DFT results

Ce-alloyed polar Pca2₁ Hf₀.₅Zr₀.₅O₂ with Ce on 6.25% of cation sites, (111) film, εxx = εyy = -1%, single SQS cell (Hf₁₅Zr₁₅Ce₂O₆₄) by r2SCAN+rVV10 => density 8.254 g/cm³, effective polar phonon frequency 308 cm-1
amorphous In-Ga-Zn-O (In:Ga:Zn = 5:1:6), O atom (bonded to 2 In and 2 Zn; 3.59 Å from the defect) at interstitial H (charge +1; as a hydroxyl; nearest metals Zn at 2.4 Å, Zn at 2.6 Å, In at 2.7 Å, In at 2.9 Å and Zn at 3.0 Å) by r²SCAN (remark: such values missed their lab check; a learned potential made the glass) => quadrupole coupling C_Q of ¹⁷O -2.03 MHz, field-gradient asymmetry η 0.51
amorphous In-Ga-Zn oxide (In:Ga:Zn = 4:1:1), O atom (neighbours In at 2.06 Å (which has 5 O), In at 2.13 Å (5 O), In at 2.21 Å (5 O), In at 2.45 Å (5 O); 2.4 Å from the defect) at an O vacancy (charge +2; the missing O was bonded to 2 In and 2 Ga; nearest metals Ga at 2.2 Å, In at 2.3 Å, In at 2.5 Å, Ga at 2.8 Å and Zn at 3.3 Å) by r²SCAN (remark: not checked against measurements; a learned potential made the glass; includes a lasting rearrangement of the glass; without the cell's charged background, about 0.2 eV higher per unit of positive charge; with the core hole its sign may differ) => initial-state O 1s binding-energy shift (relative to its element's mean in the defect-free film) 0.59 eV, initial-state O 1s binding-energy shift (relative to the same atom without the defect) 0.82 eV
pristine α-Al₂O₃(0001), ordered monolayer of the thiol C12H26S (R-SH → RS* + H*, R = dodecyl, H* on a surface anion), packing density 5.11 molecules/nm², 1 per supercell by rev-vdW-DF2 => number of gauche bonds in the tails 0 per cell, mean number of bonds to the surface 1 per molecule, bond length from the molecule's S to the surface's Al 2.21 Å
ZnO (P63mc) with H on 6.25% of the O sites (2.6×10²¹ cm⁻³), periodic array of neutral dopants, at the undoped r2SCAN lattice, site symmetry 3m, no spin-orbit coupling by r²SCAN (remark: the same calculation in HSE06 missed its lab check; another form is close in energy, and other methods may prefer it) => calculated change in the band gap (undoped host with as many electrons in jellium) -0.057 eV, rise of the absorption edge (undoped host with as many electrons in jellium) 1.958 eV, optical effective mass (undoped host with as many electrons in jellium) 0.583 m_e, unscreened plasma energy (undoped host with as many electrons in jellium) 2.50 eV
W(100) without adsorbates, one impact of a neutral 15 eV He atom, incident along the normal, on a line that passes 0.53 Å from W at the top and 1.73 Å from W 1.5 Å below the top, slab at 0 K, at the moment of the greatest force on the projectile by PBEsol on r2SCAN geometries (remark: not checked against measurements; one trajectory, not a mean) => potential energy (relative to the slab at rest and the projectile far away) 11.70 eV
a shorted capacitor of polar (Pca21) ZrO2 (111) between Rh(111) electrodes, 6 cation planes thick, fcc Rh strained to fit the film, abrupt single-domain model, polarization counted from cubic fluorite by PBEsol on r2SCAN+rVV10 geometries (remark: not checked against measurements) => out-of-plane electric field in the film (negative if it opposes the polarization) 0.7 MV/cm
clean Cu(111) single-crystal surface, ordered monolayer of the phosphonic acid C11H23O3P (R-PO(OH)2 → RPO3H* + ½ H2, R = undec-10-enyl), packing density 3.64 molecules/nm², 1 per supercell by BEEF-vdW on rev-vdW-DF2 geometries (remark: this kind of calculation missed its lab check; such changes were mostly too negative) => change in work function on coating -0.58 eV
gaseous MoO2Cl(NEt2), name: chloro(diethylamido)dioxomolybdenum by ωB97M-V//ωB97X-D3(BJ) => root-mean-square radius of the orbital emptied by vertical ionization 1.9 Å
amorphous oxide of Ga and Zn in the atomic ratio 1:5, O vacancy holding one H (charge 0; as H on metal; the missing O was bonded to 1 Ga and 3 Zn; nearest metals Ga at 1.7 Å, Zn at 2.2 Å, Zn at 2.3 Å, Zn at 2.7 Å and Zn at 3.3 Å) by HSE06 on r2SCAN geometries (remark: not checked against measurements; a learned potential made the glass; it may ionize in a larger cell; this form is never the stable one in HSE06) => standard deviation of the whole ESR pattern from In, Ga and H hyperfine splittings 73.9 mT, standard deviation of the whole ESR pattern from In, Ga and H hyperfine splittings (without the nucleus that adds most) 1.8 mT, participation ratio of the spin (as a share of a cell of about 150 atoms) 0.040
S vacancy near the interface of amorphous SiO₂ on one-layer MoS₂, 1.5 Å into the monolayer MoS2 from interface 1, total charge 0, reaction: the S vacancy + H2 → 2 H on its cations by HSE06+D3(BJ) (remark: one path at one site in one model; a higher saddle may be missing; a lower spin state wasn't relaxed; not checked against measurements) => forward barrier 0.67 eV, reverse barrier 1.05 eV
clean (110) facet of Mo, dicarbonyl(methylcyclopentadienyl)(nitrosyl)molybdenum adsorbed on a full inhibitor layer of butanethiol (bound by BuSH → C4H9S* + ½ H2; 5.9 per nm²), in-plane cell area 1.54 nm² by rev-vdW-DF2//r2SCAN+rVV10 (remark: not checked against measurements) => molecular adsorption energy (negative if bound) -0.39 eV